compound & symmetry & theory & result & observed \\
\hline
Cl2 Sn1 & P31m & optB86b-vdW & energy of formation -1.20 eV per atom & Cl2 Sn1 (Pnma): formation enthalpy -325.1 kJ/mol (298 K) \\
Al1 Ga1 Ho1 & P$\bar{6}$m2 & DFT (r2SCAN) & energy of formation -0.64 eV per atom & - \\
Rb2NbVBr6 & P-3m1 & r²SCAN+U+rVV10 & energy of formation -1.43 eV per atom & - \\
Be4P2Se & I-4m2 & diffusion Monte Carlo on cohesion (with LDA's fixed nodes, against r²SCAN+rVV10) & correction by diffusion Monte Carlo to the cohesive energy -0.36 eV per atom & - \\